Q: What does r2SCAN+D3(BJ) give for Cu2RhBr6 [#148] (with the lattice vectors of Cu2RhCl6)?
A: The N(E) within ~0.2 eV of EF is 0.675 states/eV per atom, the spin polarization near the Fermi level is -97.13 % and the maximum local spin moment is 0.286 μ_B.